Within PBEsol, the band of the Si-O stretch of OH bonded to Ru and Si (one mode per cell) at the reacting site after the step O-H* + Ru(EtCp)(dmpd) → O-Ru(dmpd)* + EtCpH (dmpd = 2,4-dimethylpentadienyl) on α-cristobalite SiO2(101) surface with 4.9 single silanol groups per nm² (in-plane cell area of 1.6 nm²) (remark: such values missed their lab check in r2SCAN+rVV10; the product may have lower forms) is found to have a harmonic wavenumber of 848 cm-1.